Formula & Symmetry & System & Theory & Remark & Work function [eV] \\
\hline
Sc6In2N & Fm-3m, No. 225 & (111)-oriented surface, 20.6 Å slab & r2SCAN & - & 3.91 \\
ScSbSe2Te & Cm, No. 8 & free-standing 2D crystal, 3-layer stack & r2SCAN+rVV10 & doubtful & 4.54 \\
ZrPS & P4/nmm, No. 129 & (100)-oriented surface, 8.9 Å slab & r2SCAN & - & 4.29 \\
Ca5Ag & P4/mmm & (110) surface, 5.3 Å film & HISS & - & 2.67 \\
CaYPt2 & - & slab cut parallel to the (110) plane, roughly 10 angstroms thick, using the ordered phase's crystallographic axes, outermost calcium atoms replaced by cadmium & HSE06 & - & 3.60 \\
Sc4ZnC2Bi & P-6m2, No. 187 & (11-20)-oriented surface, 8.4 Å slab & PBEsol & - & 2.92 \\
VWMoRu & F-43m, No. 216 & (110)-oriented surface, 4.3 Å slab & r2SCAN+SOC & - & 4.52 \\
Ta2NbP3 & - & slab cut parallel to the (10-10) plane, ~10 Å thick ({11-20} of the parent hexagonal lattice), outermost Ta replaced by Mo & optB88-vdW & - & 4.40 \\
PdSeI2 & P-1 & (010) surface, 6.3 Å film & PBEsol & doubtful & 5.48 \\
Y2ZnSn & P2_1/m, No. 11 & (001)-oriented surface, 7.9 Å slab & LDA & - & 2.98 \\
YScRhPt & P4mm, No. 99 & (110)-oriented surface, 7.0 Å slab & LDA & - & 3.91 \\
VCr2 & I4/mmm, No. 139 & (001)-oriented surface, 4.3 Å slab & PBEsol+SOC & doubtful & 3.84 \\
TaPt & P4/nmm & (110) surface, 9.4 Å film & HSE12s & - & 4.77 \\
YHfCu4 & P4/mmm, No. 123 & (101)-oriented surface, 9.3 Å slab & r2SCAN & - & 4.28 \\
Ti3GaC & P4/mbm, No. 127 & (100)-oriented surface, 5.8 Å slab & HISS & - & 2.58 \\
ZrNbRuC & P-6m2 & (11-20) surface, 7.8 Å film & PBEsol & - & 3.59 \\